{"formula": "ZrCuAl", "sg": "P-62m", "xc": "r²SCAN", "lowest optical phonon at the zone centre (negative if imaginary) [cm⁻¹]": 136.3}
{"formula": "Ca3Ag2Sn2As4", "sg": "P-3m1", "case": "+0.5% (0001) biaxial strain", "xc": "rev-vdW-DF2", "calculated band gap [eV]": 0.00}
{"formula": "ZnIn2", "sg": "Fm-3m", "xc": "GGA-PBEsol", "density of states within about 0.2 eV of the Fermi level [states/eV per atom]": 0.359, "shear modulus (Hill average) [GPa]": 13.31, "Young's modulus (Hill average) [GPa]": 36.66, "elastic constant C11 [GPa]": 70.91, "elastic constant C12 [GPa]": 39.14, "elastic constant C44 [GPa]": 11.83}
{"formula": "DyCuPb", "sg": "P4/nmm", "xc": "r²SCAN", "volume [Å³/atom]": 25.6}
{"formula": "Ba2IrPtO6", "sg": "Fm-3m", "xc": "DFT-LDA", "density of states within about 0.2 eV of the Fermi level [states/eV per atom]": 1.137}
{"formula": "Sb2SSe2", "sg": "P-3m1", "xc": "r2SCAN+D3(BJ)", "density [g/cm³]": 5.452, "mean distance to the nearest neighbour [Å]": 2.799, "lattice constant a [Å]": 3.971, "lattice constant c [Å]": 9.669, "mean distance from the Sb site to its 6 nearest neighbours [Å]": 2.832}
{"formula": "CaMoS4", "sg": "I4_1/a", "xc": "mBJ", "mean electron effective mass [m_e]": 1.01}
{"formula": "LaLuNi4Ga2", "sg": "P-6m2", "xc": "r²SCAN", "lowest optical phonon at the zone centre (negative if imaginary) [cm⁻¹]": 51.96}
{"formula": "MgMnCoPt", "sg": "P4_2/mmc", "xc": "HSE12", "calculated band gap [eV]": 0.00}
{"formula": "C8H5ClP4", "sg": "P-1", "xc": "rVV10", "formation energy [eV/atom]": 0.12}
{"formula": "Ta4OsFe3", "sg": "P4/mmm", "xc": "r²SCAN", "transverse speed of sound in a polycrystal [km/s]": 2.429, "elastic Debye temperature [K]": 329.7}
{"formula": "CuMnS2", "sg": "P6_3/mmc", "case": "in the CuCoS2 lattice", "xc": "PBEsol+DMFT", "largest lasting moment of a d shell in the paramagnet [μB]": 2.835, "largest instantaneous moment of a d shell [μB]": 3.161}
{"formula": "Gd4Fe3CoSi4", "sg": "I-42m", "xc": "GGA-PBEsol", "density of states within about 0.4 eV of the Fermi level [states/eV per atom]": 0.839, "spin polarisation near the Fermi level [%]": -2.85, "largest spin moment on one atom [μB]": 6.852}
{"formula": "Cu7Ag", "sg": "P-6m2", "xc": "r²SCAN", "lattice constant a [Å]": 5.194, "lattice constant c [Å]": 4.205, "density [g/cm³]": 9.340, "mean distance to the nearest neighbour [Å]": 2.547}
{"formula": "Mg2GeS4", "sg": "Fd-3m", "xc": "r²SCAN", "volume [Å³/atom]": 19.5}
{"formula": "Zr3PdNiCuAl3", "sg": "P-6", "case": "+1.5% (11-20) biaxial strain", "xc": "HSE", "density of states within about 0.2 eV of the Fermi level [states/eV per atom]": 0.427, "energy relative to the unstrained cell [meV/atom]": 4.709, "mean in-plane stress, positive in tension [GPa]": 2.885}